{"compound": "h-BN", "space_group": "P63/mmc", "system": "O on N's site, at the measured lattice, charge +1, atom: B with 2 N at 1.41 Å and 1 O at 1.49 Å, 1.5 Å from the defect", "method": "HSE06 ΔSCF on r²SCAN geometries", "remark": "such values missed their lab check, which had only other elements", "core-level B 1s binding-energy shift (relative to the perfect crystal) [eV]": 2.59}